Relaxed structures from a DFT study of these cases:
- the reaction Zr(CF3COO)2* + F* + CF3COOH(g) → Zr(CF3COO)3* + HF(g) at the added Zr atom (originally bonded to 6 F) on β-ZrF4(100) with one added ZrF4 unit
- the reaction Zr(CF3COO)3* + F* → ZrF(CF3COO)3(g) at the added Zr atom (originally bonded to 6 F) on β-ZrF4(100) with one added ZrF4 unit
- the reaction Zr* + 4 F* → ZrF4(g) at the added Zr atom (originally bonded to 6 F) on β-ZrF4(100) with one added ZrF4 unit
- the reaction Zr* + 4 F* + 3 CF3COOH(g) → ZrF(CF3COO)3(g) + 3 HF(g) at the added Zr atom (originally bonded to 6 F) on β-ZrF4(100) with one added ZrF4 unit
- the etch reaction ZrF4(s) + 3 CF3COOH(g) → ZrF(CF3COO)3(g) + 3 HF(g) of bulk ZrF4 (C2/c)
- the added Zr atom (originally bonded to 6 F) carrying 2 CF3COO (the surface has 2 F fewer) on β-ZrF4(100) with one added ZrF4 unit
- the added Zr atom (originally bonded to 6 F) carrying 3 CF3COO (the surface has 3 F fewer) on β-ZrF4(100) with one added ZrF4 unit

They can include metastable forms and reference structures, such as a clean host or a free molecule. Learned potentials proposed many of the starting structures, and made any amorphous part.

A slab (C6F138O6Zr33), relaxed in r2SCAN+rVV10 with the first 54 atoms held:
183
Lattice="12.5928 0 0 3.1541 12.1914 0 0 0 35" pbc="T T F"
F 8.293 0.229 6.013
F 3.203 1.425 6
F 3.574 6.325 6.014
F 11.076 7.521 6
F 10.513 4.226 6.604
F 6.764 6.041 6.618
F 5.794 10.322 6.604
F 14.638 12.137 6.617
F 1.495 4.386 6.896
F 9.369 10.482 6.896
F 5.878 0.895 7.079
F 13.751 6.991 7.079
F 4.005 3.724 7.285
F 11.879 9.819 7.285
Zr 4.113 1.719 7.613
Zr 2.83 5.574 7.57
Zr 11.987 7.815 7.613
Zr 10.704 11.67 7.57
F 10.845 2.102 8.087
F 6.126 8.197 8.088
F 8.74 5.354 8.188
F 4.021 11.45 8.188
F 11.486 5.972 8.32
F 6.767 12.068 8.32
F 4.787 5.819 8.4
F 12.66 11.915 8.4
Zr 11.532 0.152 8.48
Zr 10.416 4.125 8.471
Zr 6.812 6.248 8.48
Zr 5.697 10.221 8.471
F 7.436 0.999 9.049
F 2.662 2.151 9
F 2.717 7.094 9.049
F 10.536 8.247 9.001
F 0.376 1.393 9.327
F 5.309 2.244 9.284
F 8.855 3.015 9.265
F 12.305 3.808 9.312
F 6.688 4.335 9.289
F 8.249 7.488 9.327
F 13.182 8.34 9.285
F 4.135 9.111 9.265
F 7.586 9.904 9.312
F 14.561 10.431 9.289
F 2.225 4.56 9.396
F 10.1 10.656 9.396
F 10.72 0.757 10.428
Zr 7.088 2.545 10.386
Zr 1.327 2.974 10.4
F 10.132 5.055 10.414
F 6.001 6.853 10.428
Zr 2.369 8.641 10.386
Zr 9.201 9.069 10.4
F 5.413 11.15 10.414
F 6.208 0.958 11.447
F 1.821 1.196 11.449
F 11 9.474 11.438
F 8.641 1.642 11.491
F 3.099 3.33 11.488
F 8.03 4.052 11.463
F 13.383 4.636 11.548
F 14.078 7.05 11.453
F 9.709 7.296 11.457
F 3.923 7.743 11.491
F 3.314 10.155 11.452
F 8.696 10.743 11.54
F 12.273 2.46 11.556
F 5.631 3.479 11.565
F 7.56 8.558 11.57
F 13.504 9.57 11.553
Zr 4.663 11.489 12.339
F 12.21 0.1 12.374
Zr 10.603 1.464 12.372
F 10.29 3.487 12.392
Zr 9.378 5.384 12.351
F 7.493 6.191 12.357
Zr 5.891 7.559 12.362
F 5.577 9.585 12.405
F 5.093 5.686 12.744
F 6.668 11.812 12.74
F 11.386 5.684 12.769
F 12.964 11.775 12.761
F 2.683 5.159 13.108
F 4.606 1.791 13.16
Zr 4.306 3.816 13.17
Zr 13.389 5.978 13.163
F 12.48 7.89 13.177
Zr 12.158 9.91 13.158
F 10.565 11.299 13.166
Zr 8.68 12.09 13.167
F 10.414 8.937 13.81
F 1.515 0.644 13.972
F 6.888 1.295 13.977
F 9.297 1.776 13.991
F 2.669 2.828 14.048
F 8.626 4.302 14.036
F 9.368 6.719 13.979
F 2.2 7.308 13.97
F 4.57 7.87 13.97
F 14.118 9.727 14.021
F 8.235 10.154 13.964
F 3.88 10.428 14.001
F 11.819 1.892 14.07
F 6.206 3.657 14.119
F 13.098 4.064 14.077
F 7.078 7.919 14.101
F 4.88 0.215 15.132
Zr 0.989 2.298 15.145
F 4.15 4.641 15.091
F 12.699 6.318 15.096
Zr 8.862 8.452 15.073
Zr 3.073 8.8 15.073
F 12.056 10.579 15.133
Zr 7.828 2.715 15.169
F 9.75 10.222 15.888
F 10.662 7.782 16.047
F 4.929 9.342 15.983
F 13.909 8.284 16.128
F 0.167 0.646 16.183
F 8.155 0.81 16.174
F 2.615 1.407 16.246
F 9.61 3.048 16.169
F 6.096 2.237 16.295
F 1.946 3.816 16.266
F 8.283 6.853 16.296
F 3.561 7.091 16.26
F 12.193 3.028 16.503
F 7.483 4.3 16.524
F 7.507 9.197 16.456
F 2.674 10.29 16.484
Zr 3.392 5.132 17.041
Zr 4.51 1.14 17.068
F 11.497 5.361 17.111
Zr 12.406 7.202 17.068
Zr 11.131 11.117 17.09
F 5.448 5.52 17.221
F 14.066 5.951 17.245
F 6.782 11.443 17.183
F 13.217 11.749 17.193
F 4.098 3.178 17.389
F 12.124 9.35 17.409
F 9.36 12.169 17.533
Zr 5.858 9.676 17.767
Zr 7.399 5.874 17.949
Zr 15.134 11.808 17.864
Zr 10.737 3.501 17.969
F 6.32 7.668 18.053
F 4.521 11.42 18.146
F 9.256 4.981 18.218
F 9.849 9.737 18.287
F 11.714 1.505 18.465
F 4.226 8.993 18.498
F 10.993 7.263 18.597
F 9.335 2.435 18.71
F 4.275 1.082 18.941
F 3.397 5.269 18.913
O 13.535 7.706 18.878
F 8.532 7.337 19.063
O 11.477 11.646 19.1
F 14.637 10.882 19.44
F 11.735 4.061 19.474
O 6.873 9.973 19.536
F 6.835 5.087 19.558
C 13.239 8.247 19.964
Zr 10.05 8.503 19.984
O 12.163 8.804 20.283
C 10.987 11.531 20.258
F 2.921 7.953 20.634
F 7.364 1.609 20.659
C 7.187 9.688 20.726
O 10.373 10.564 20.736
C 14.293 8.164 21.098
O 8.234 9.142 21.08
C 8.044 0.578 21.165
F 9.342 0.885 21.203
F 4.959 10.243 21.328
F 10.198 7.231 21.37
F 14.288 9.27 21.838
C 6.189 10.125 21.828
F 13.942 7.129 21.879
F 6.581 11.316 22.293
F 7.621 0.347 22.401
F 6.173 9.252 22.825
